amorphous In-Ga-Zn-O (In:Ga:Zn = 2:2:1), Ga atom (bonded to 5 O at 1.84 to 2.08 Å), non-defective cell, melt-quench realization 4 | r²SCAN with semicore states (remark: such values missed their lab check; a learned potential made the glass) | quadrupole coupling C_Q of ⁷¹Ga: -13.7 MHz
a-InGaZnO₄ cooled at a rate of 270 × 10¹² K/s, Ga atom (bonded to 4 O; 3.38 Å from the defect) at an O vacancy (charge 0; the missing O was bonded to 1 In, 1 Ga and 2 Zn; nearest metals In at 1.6 Å, Zn at 1.8 Å, Ga at 2.3 Å, Zn at 2.8 Å and Ga at 3.4 Å) | HSE06 on r²SCAN geometries (remark: such values missed their lab check; a learned potential made the glass) | quadrupole coupling C_Q of ⁷¹Ga: 19.0 MHz
amorphous In-Ga-Zn-O (In:Ga:Zn = 1:4:1), Ga atom (bonded to 4 O; 3.62 Å from the defect) at interstitial H (charge +1; as a hydroxyl; nearest metals Ga at 2.5 Å, Zn at 2.5 Å, In at 3.0 Å, Ga at 3.4 Å and In at 3.4 Å) | HSE06 on r²SCAN geometries (remark: such values missed their lab check; a learned potential made the glass) | quadrupole coupling C_Q of ⁷¹Ga: -5.8 MHz
amorphous In-Ga-Zn-O (In:Ga:Zn = 2:1:1), Ga atom (neighbours O at 1.82, 1.88 and 1.88 Å; H at 1.64 Å; nearest metal Zn at 3.06 Å; 1.64 Å from the defect) at an O vacancy holding one H (charge +1; as H on metal; the missing O was bonded to 1 In, 1 Ga and 1 Zn; nearest metals Ga at 1.7 Å, Zn at 2.1 Å, In at 2.1 Å, In at 3.6 Å and In at 3.8 Å) | LAK on r²SCAN geometries (remark: such values missed their lab check; a learned potential made the glass) | quadrupole coupling C_Q of ⁷¹Ga: -12.5 MHz | field-gradient asymmetry η: 0.44
amorphous In-Ga-Zn-O (In:Ga:Zn = 1:2:1), Ga atom (bonded to 4 O; 3.76 Å from the defect) at an O vacancy holding one H (charge -1; as H on metal; the missing O was bonded to 3 Ga; nearest metals In at 1.6 Å, Zn at 1.7 Å, In at 2.6 Å, Ga at 2.7 Å and Zn at 3.9 Å) | r²SCAN (remark: such values missed their lab check; a learned potential made the glass; metals trap two of the electrons, and in HSE06 such forms are almost never as stable as charge +1; the sign means little, as η is near 1) | quadrupole coupling C_Q of ⁷¹Ga: 17.5 MHz | field-gradient asymmetry η: 0.97
amorphous In-Ga-Zn-O (In:Ga:Zn = 1:3:6), Ga atom (bonded to 4 O; 3.34 Å from the defect) at interstitial H (charge -1; as H on metal; nearest metals Ga at 1.6 Å, Ga at 2.3 Å, Zn at 2.6 Å, Zn at 3.1 Å and Zn at 3.3 Å) | r²SCAN (remark: such values missed their lab check; a learned potential made the glass; usually not the lowest form at this charge) | quadrupole coupling C_Q of ⁷¹Ga: 23.0 MHz | field-gradient asymmetry η: 0.45
amorphous GaZnO_x (Ga/Zn = 2/1), Ga atom (bonded to 4 O at 1.85 to 1.89 Å), non-defective cell, melt-quench realization 1 | LAK on r²SCAN geometries (remark: such values missed their lab check; a learned potential made the glass) | quadrupole coupling C_Q of ⁷¹Ga: -9.3 MHz
amorphous GaZnO_x (Ga/Zn = 1/2), Ga atom (bonded to 4 O at 1.82 to 1.89 Å), non-defective cell, melt-quench realization 1 | LAK on r²SCAN geometries (remark: such values missed their lab check; a learned potential made the glass) | quadrupole coupling C_Q of ⁷¹Ga: 20.8 MHz
amorphous Ga2O3, Ga atom (bonded to 5 O; 3.72 Å from the defect) at interstitial H (charge -1; as H on metal; nearest metals Ga at 1.6 Å, Ga at 2.0 Å, Ga at 2.7 Å, Ga at 2.8 Å and Ga at 3.2 Å) | HSE06 on r²SCAN geometries (remark: such values missed their lab check; a learned potential made the glass; usually not the lowest form at this charge) | quadrupole coupling C_Q of ⁷¹Ga: -9.6 MHz
amorphous In-Ga-Zn oxide (In:Ga:Zn = 1:3:2), Ga atom (bonded to 4 O; 3.42 Å from the defect) at interstitial H (charge -1; as H on metal; nearest metals Ga at 1.6 Å, Ga at 2.5 Å, Zn at 2.8 Å, Zn at 2.9 Å and Zn at 3.4 Å) | LAK on r²SCAN geometries (remark: such values missed their lab check; a learned potential made the glass; usually not the lowest form at this charge; includes a lasting rearrangement of the glass) | quadrupole coupling C_Q of ⁷¹Ga: -8.8 MHz
amorphous In-Ga-Zn-O (In:Ga:Zn = 3:2:1), Ga atom (with a share of the trapped electrons; neighbours O at 1.89, 1.91 and 1.94 Å; nearest metal Zn at 2.70 Å; 1.74 Å from the defect) at an O vacancy (charge 0; the missing O was bonded to 2 In, 1 Ga and 1 Zn; nearest metals Zn at 1.7 Å, Ga at 1.7 Å, In at 2.6 Å, In at 3.0 Å and In at 3.7 Å) | LAK on r²SCAN geometries (remark: such values missed their lab check; a learned potential made the glass) | quadrupole coupling C_Q of ⁷¹Ga: 19.8 MHz | field-gradient asymmetry η: 0.46
amorphous In-Ga-Zn-O (In:Ga:Zn = 2:1:2), Ga atom (bonded to 4 O; to 5 O without the defect; 1.97 Å from the defect) at an O vacancy (charge +2; the missing O was bonded to 2 In, 1 Ga and 1 Zn; nearest metals Zn at 1.9 Å, Ga at 2.0 Å, In at 2.4 Å, In at 2.6 Å and Ga at 3.3 Å) | r²SCAN (remark: such values missed their lab check; a learned potential made the glass) | quadrupole coupling C_Q of ⁷¹Ga: 19.7 MHz | field-gradient asymmetry η: 0.30
amorphous In-Ga-Zn-O (In:Ga:Zn = 1:1:4), Ga atom (bonded to 3 O and 1 H; to 4 O without the defect; 1.91 Å from the defect) at an O vacancy holding two H (charge +2; as one H on metal and a hydroxyl; the missing O was bonded to 2 Ga and 1 Zn; nearest metals Ga at 1.8 Å, Zn at 1.9 Å, Ga at 2.0 Å, Ga at 3.2 Å and Ga at 3.4 Å) | LAK on r²SCAN geometries (remark: such values missed their lab check; a learned potential made the glass) | quadrupole coupling C_Q of ⁷¹Ga: 39.7 MHz
amorphous GaZnO_x (Ga/Zn = 5/1), Ga atom (bonded to 5 O; 2.15 Å from the defect) at an O vacancy (charge 0; the missing O was bonded to 3 Ga; nearest metals Ga at 1.4 Å, Ga at 1.5 Å, Ga at 2.1 Å, Ga at 3.2 Å and Ga at 3.3 Å) | HSE06 on r²SCAN geometries (remark: such values missed their lab check; a learned potential made the glass) | quadrupole coupling C_Q of ⁷¹Ga: 20.3 MHz
amorphous In-Ga-Zn-O (In:Ga:Zn = 5:1:3), Ga atom (bonded to 4 O at 1.83 to 1.88 Å), non-defective cell, melt-quench realization 3 | HSE06 on r²SCAN geometries (remark: such values missed their lab check; a learned potential made the glass) | quadrupole coupling C_Q of ⁷¹Ga: 6.5 MHz
amorphous InGaO_x (In/Ga = 1/1), Ga atom (bonded to 4 O; 3.94 Å from the defect) at an O vacancy holding one H (charge -1; as H on metal; the missing O was bonded to 1 In and 2 Ga; nearest metals Ga at 1.9 Å, Ga at 2.1 Å, In at 2.2 Å, In at 3.5 Å and Ga at 3.7 Å) | HSE06 on r²SCAN geometries (remark: such values missed their lab check; a learned potential made the glass; metals trap two of the electrons, and in HSE06 such forms are almost never as stable as charge +1) | quadrupole coupling C_Q of ⁷¹Ga: 9.2 MHz